{"compound": "K2CoCl2F2", "space_group": "C2/m", "method": "r2SCAN+U", "mean atomic volume [Å³ per atom]": 20.6}